titanium(III) nitride [Fm$\bar{3}$m], gold diffusion via vacancies, on N's site, paired with a vacancy of N by optB86b-vdW on r²SCAN geometries (remark: not checked against measurements; activation energies built on it missed their lab check) => E$_m$ (3D) 3.44 eV, highest saddle-point energy for solute jumps, relative to the most stable solute–vacancy pair 2.29 eV
copper [Fm$\bar{3}$m], in tension along [210], other stresses relaxed by RPBE (remark: the same calculation in r2SCAN missed its lab check) => theoretical tensile strength, taken at the first true-stress peak 4.94 GPa